Task: estimate the WC result for Y₅CuIn₄ (1 1 0) (No. 123) (t_film = 9.9 Å).
Answer: density of states within about 0.2 eV of the Fermi level 0.804 states/eV per atom